First-principles data

We ran r²SCAN on an O atom (bonded to 1 Ga and 2 Zn at 1.79 to 1.92 Å) in a-Ga-Zn-O (cation ratio Ga:Zn = 1:1) (defect-free quenched configuration #6) (remark: such values missed their lab check; a learned potential made the glass) and found that its ¹⁷O C_Q is 5.24 MHz and its electric-field-gradient (EFG) asymmetry η is 0.77.
When an O atom (bonded to 3 Ga at 1.83 to 2.03 Å) in amorphous Ga-Zn oxide (Ga:Zn = 2:1) (defect-free, quenched sample 4) is calculated with HSE06 on r2SCAN geometries (remark: such values missed their lab check; a learned potential made the glass; the sign means little, as η is near 1), the ¹⁷O C_Q is 5.22 MHz.
We ran HSE06 on r2SCAN geometries on an O atom (bonded to 2 In and 2 Zn; to 1 In and 2 Zn without the defect; 3.96 Å from the defect) at an O vacancy (charge +2; the missing O was bonded to 1 In and 3 Zn; nearest metals Zn at 2.0 Å, Zn at 2.1 Å, Zn at 2.5 Å, In at 2.8 Å and In at 2.9 Å) in a-In-Zn-O (cation ratio In:Zn = 1:2) (remark: such values missed their lab check; a learned potential made the glass; includes a lasting rearrangement of the glass) and found that its ¹⁷O C_Q is 1.46 MHz.
We ran HSE06 on r2SCAN geometries on an O atom (bonded to 3 Ga; 3.56 Å from the defect) at an O vacancy holding two H (charge +2; as one H on metal and a hydroxyl; the missing O was bonded to 3 Ga; nearest metals Ga at 1.9 Å, Ga at 1.9 Å, Ga at 3.1 Å, Ga at 3.8 Å and Ga at 3.9 Å) in amorphous In-Ga oxide (In:Ga = 1:5) (remark: such values missed their lab check; a learned potential made the glass) and found that its ¹⁷O C_Q is 6.46 MHz.
When an O atom (neighbours In at 2.09 Å (which has 6 O), In at 2.12 Å (3 O), In at 2.17 Å (6 O); 3.52 Å from the defect) at an O vacancy with one H 2.7 Å away (charge -1; as H on metal; the missing O was bonded to 2 In and 2 Zn; the metals nearest to the vacant site are In at 1.7 Å, Zn at 1.9 Å, In at 2.0 Å, Zn at 2.7 Å and Ga at 3.6 Å) in amorphous In-Ga-Zn oxide (In:Ga:Zn = 5:1:6) is calculated with LAK on r2SCAN geometries (remark: such values missed their lab check; a learned potential made the glass; it may ionize in a larger cell; metals trap two of the electrons, and in HSE06 such forms are almost never as stable as charge +1), the ¹⁷O C_Q is 4.07 MHz and the electric-field-gradient (EFG) asymmetry η is 0.27.
When an O atom (bonded to 3 Ga; 3.54 Å from the defect) at an O vacancy (charge 0; the missing O was bonded to 2 Ga and 1 Zn; nearest metals Zn at 1.3 Å, Ga at 1.5 Å, Ga at 2.9 Å, Ga at 3.2 Å and Ga at 3.3 Å) in a-In–Ga–Zn–O with cation ratio In:Ga:Zn = 1:4:1 is calculated with HSE06 on r2SCAN geometries (remark: such values missed their lab check; a learned potential made the glass), the ¹⁷O C_Q is 5.54 MHz.
We ran HSE06 on r2SCAN geometries on an O atom (bonded to 2 In and 1 Ga; 1.90 Å from the defect) at interstitial H (charge -1; as a hydroxyl; nearest metals Ga at 2.4 Å, In at 2.5 Å, In at 2.6 Å, Ga at 3.1 Å and In at 3.2 Å) in a-In-Ga-O (cation ratio In:Ga = 1:1) (remark: such values missed their lab check; a learned potential made the glass; metals trap two of the electrons, and in HSE06 such forms are almost never as stable as charge +1; includes a lasting rearrangement of the glass; the sign means little, as η is near 1) and found that its ¹⁷O C_Q is 3.84 MHz.
We ran HSE06 on r2SCAN geometries on an O atom (bonded to 1 In, 1 Ga and 1 Zn at 1.81 to 2.18 Å) in a-In–Ga–Zn–O with cation ratio In:Ga:Zn = 3:2:1 (defect-free quenched configuration #3) (remark: such values missed their lab check; a learned potential made the glass) and found that its ¹⁷O C_Q is 2.78 MHz.
We ran r²SCAN on an O atom (bonded to 4 Zn at 1.87 to 2.16 Å) in a-Ga-Zn-O (cation ratio Ga:Zn = 1:2) (defect-free quenched configuration #4) (remark: such values missed their lab check; a learned potential made the glass) and found that its ¹⁷O C_Q is 1.96 MHz and its electric-field-gradient (EFG) asymmetry η is 0.87.
When an O atom (bonded to 2 In and 2 Ga; 3.65 Å from the defect) at an O vacancy (charge 0; the missing O was bonded to 2 In and 1 Ga; nearest metals Ga at 1.6 Å, In at 2.0 Å, In at 2.6 Å, In at 3.1 Å and In at 3.4 Å) in a-In-Ga-O (cation ratio In:Ga = 2:1) is calculated with r²SCAN (remark: such values missed their lab check; a learned potential made the glass), the ¹⁷O C_Q is -2.24 MHz and the electric-field-gradient (EFG) asymmetry η is 0.72.
When an O atom (bonded to 3 Ga; 3.71 Å from the defect) at interstitial H (charge -1; as H on metal; nearest metals In at 1.9 Å, In at 2.0 Å, Ga at 3.0 Å, Ga at 3.2 Å and In at 3.4 Å) in a-In–Ga–Zn–O with cation ratio In:Ga:Zn = 2:3:1 is calculated with HSE06 on r2SCAN geometries (remark: such values missed their lab check; a learned potential made the glass; the structure isn't a minimum in HSE06; usually not the lowest form at this charge), the ¹⁷O C_Q is 6.44 MHz.
We ran r²SCAN on an O atom (bonded to 3 In and 1 Zn at 2.04 to 2.25 Å) in a-In-Zn-O (cation ratio In:Zn = 1:3) (defect-free quenched configuration #6) (remark: such values missed their lab check; a learned potential made the glass) and found that its ¹⁷O C_Q is 2.26 MHz and its electric-field-gradient (EFG) asymmetry η is 0.65.